Q: What does r2SCAN+SOC give for p-type carriers in ordered Ge₀.₄₃₇₅Si₀.₅₆₂₅ [Pm, monoclinic] (remark: The undoped crystal's own electrons and holes change the coefficient by 10 μV/K or more up to 10¹⁸ per cm³ at 600 K and up to 10¹⁹ at 900 K, and the second set's often at heavier doping and lower temperature too. Those values hang on the gap, and on giving electrons and holes the same relaxation time. r2SCAN usually makes a gap too narrow. HSE06 gives these bands a gap of 0.95 eV)?
A: The Seebeck coefficient S at T = 900 K and doping concentration 1e+18 cm⁻³ is 151 μV/K, the Seebeck coefficient S at T = 900 K and doping concentration 1e+19 cm⁻³ is 386 μV/K, the Seebeck coefficient S at T = 900 K and doping concentration 1e+20 cm⁻³ is 227 μV/K and the Seebeck coefficient S at T = 900 K and doping concentration 1e+21 cm⁻³ is 78 μV/K.